First-principles data

## a-InGaZnO₄ (low density, 5.24 g/cc), O atom (bonded to 2 In and 1 Ga; 3.81 Å from the defect) at an O vacancy holding one H (charge -1; as H on metal; the missing O was bonded to 1 In, 1 Ga and 1 Zn; nearest metals In at 1.5 Å, Ga at 1.7 Å, Zn at 1.9 Å, Zn at 3.4 Å and Zn at 3.4 Å)
LAK on r2SCAN geometries results
remark: such values missed their lab check; a learned potential made the glass; metals trap two of the electrons, and in HSE06 such forms are almost never as stable as charge +1
nuclear quadrupole coupling constant C_Q of ¹⁷O: 4.89 MHz

## amorphous Ga-Zn mixed oxide with a molar Ga-to-Zn ratio of 1:2, O atom (bonded to 2 Ga and 1 Zn; 3.54 Å from the defect) at interstitial H (charge -1; as a hydroxyl; nearest metals Ga at 2.3 Å, Zn at 2.4 Å, Ga at 2.7 Å, Ga at 2.8 Å and Zn at 2.9 Å)
LAK on r2SCAN geometries results
remark: such values missed their lab check; a learned potential made the glass; metals trap two of the electrons, and in HSE06 such forms are almost never as stable as charge +1
nuclear quadrupole coupling constant C_Q of ¹⁷O: 5.09 MHz

## amorphous In-Ga-Zn oxide (In:Ga:Zn = 1:3:6), O atom (bonded to 1 In and 3 Zn at 1.94 to 2.09 Å), defect-free, quenched sample 3
r2SCAN with semicore states results
remark: such values missed their lab check; a learned potential made the glass
nuclear quadrupole coupling constant C_Q of ¹⁷O: 2.20 MHz

## Si(CH₃)₃* fragmentation step giving Si(CH₃)₂* + CH₃* on an Ir(111) slab
RPBE//rev-vdW-DF2 results
remark: not checked against measurements
ΔE_rxn (species adsorbed separately): -0.42 eV

## clean TiN(100), tetrakis(dimethylamido)zirconium adsorbed on a full inhibitor layer of acetic acid (bound by AcOH → C2H3O2* + ½ H2; 5.6 per nm²), 1.78 nm² supercell
r2SCAN+rVV10 results
remark: not checked against measurements; its electronic state is in doubt
adsorption energy of the intact molecule, negative when bound: -0.55 eV

## gas-phase dissociative ionization e⁻ + B(OMe)3 → B(OMe)2⁺ + OCH3 + 2 e⁻
r2SCAN-D4//ωB97X-D3(BJ) results
remark: not checked against measurements
thermodynamic threshold (T = 0 K): 11.59 eV

## BH₃ adsorbed on the clean m-HfO₂(1̄11) surface, coverage 0.76 × 10¹⁴ cm⁻², molecular state
rev-vdW-DF2//r2SCAN+rVV10 results
remark: not checked against measurements
E(adsorbate/surface) − E(surface) − ½E(B₂H₆): -1.14 eV

## the reaction AlClF2* → AlF2* + Cl* on Al/Ir-terminated IrAl(110)
harmonic transition-state theory on r2SCAN+rVV10//rev-vdW-DF2 results
remark: the same calculation in rev-vdW-DF2 missed its lab check on barriers; an earlier saddle may be higher
lg(k_fwd/s⁻¹) at 200 °C: 9.2
lg(k_fwd/s⁻¹) at 300 °C: 9.9
lg(k_fwd/s⁻¹) at 400 °C: 10.3
common logarithm of the rate constant of the back reaction in s⁻¹ per site, at 300 °C and unit coverages: 9.7
log10 of the reactive sticking probability at 300 °C: 0.0

## reaction Ru(dmpd)2(g) + 7 HCHO(g) → Ru(s) + 7 C2H2(g) + 7 CO(g) + 11 H2(g), dmpd: 2,4-dimethylpentadienyl
CCSD(T) with measured sublimation enthalpies results
ΔH_r at 298 K: 15.14 eV

## alpha-quartz O₂Si, C replacing O, charge +1, spin 1/2, about C1 symmetry, nucleus: Si with 3 O at 1.58 to 1.86 Å and 1 C at 1.84 Å, part of the defect, 1.84 Å from the atom with the most spin
HSE06 results
remark: this charge is never the stable one; the isotropic part lacks core polarization
weakest principal silicon-29 hyperfine coupling: 50.7 MHz
middle principal silicon-29 HFC value by magnitude: 57.3 MHz
largest-magnitude principal value of the ²⁹Si hyperfine tensor: 62.1 MHz

## 5-atom Mo nucleus on an Ag(111) substrate, best structure from the search, no reaction with the substrate
RPBE results
remark: the same calculation in r2SCAN+rVV10 missed its lab check; rests on an intact structure that is metastable against reacting with the surface
energy gain per atom on clustering of isolated adatoms (positive if clustering is favourable): 2.01 eV
ΔE for detaching one adatom to infinite separation on the surface: 2.53 eV
E_form per atom (vs. bulk metal): 2.21 eV
binding energy per atom relative to free atoms (positive = bound): 3.45 eV
dissociation energy into adsorbed 3-atom and 2-atom clusters: 2.08 eV

## reaction Ru(CH3NC(CH3)NCH2)(Me-amd)* → Ru(Me-amd)* + CH3NC(CH3)NCH2* on Ru/Si-terminated CsCl-type RuSi(110), Me-amd: N,N'-dimethylacetamidinate
RPBE//rev-vdW-DF2 results
remark: this method puts whole depositions too far uphill
ΔE_rxn (species adsorbed separately): -0.13 eV

## beta-N₄Si₃ (P6₃/m), C-B pair (C_Si–B_Si), charge 0, C1 symmetry, atom: the defect's C, with 3 N as neighbours
r2SCAN results
Einstein wavenumber ν̃_E in the stiffest direction with the remaining atoms held fixed: 1132 cm^-1
middle principal Einstein frequency of the atom with the rest of the lattice held fixed: 961 cm^-1
single-atom vibrational frequency in the softest direction with all other atoms frozen: 629 cm^-1

## InSb, Ge replacing Sb
r2SCAN+rVV10 with HSE06 band edges results
remark: this method missed its lab check
upper limit of the stable charge-state range: 0.00 e
lowest charge state that is stable: -1 e

## pseudomorphic Ir on Rh(111)
r2SCAN+rVV10 results
biaxial coherency strain relative to the film's own unstrained face-centered cubic (111) plane (positive in tension): -1.2 %

## amorphous In-Ga-Zn-O (In:Ga:Zn = 4:2:3), O atom (bonded to 3 In and 1 Zn; 3.37 Å from the defect) at an O vacancy (charge +2; the missing O was bonded to 2 In, 1 Ga and 1 Zn; nearest metals Ga at 2.0 Å, In at 2.1 Å, In at 2.5 Å, Zn at 2.6 Å and Zn at 3.2 Å)
HSE06 on r2SCAN geometries results
remark: such values missed their lab check; a learned potential made the glass
nuclear quadrupole coupling constant C_Q of ¹⁷O: 2.29 MHz